Computed values

compound  space group  system  method  surface energy [J/m²]
SrC18  P-62m  (0001) surface, ending in half a plane of Sr over 6 C  r2SCAN+rVV10  0.67
Y3AgO6  P-1  (001) surface, ending in half a plane of Ag over O  r2SCAN  1.31
Ge2 Pd1 (100) surface  Fm-3m  outermost layer half a plane of Pd, subsurface 2 Ge  r2SCAN  0.71
Mg1 Si2 Y2 (201) surface  P4/mbm  outermost layer Si, subsurface Y  r2SCAN  1.33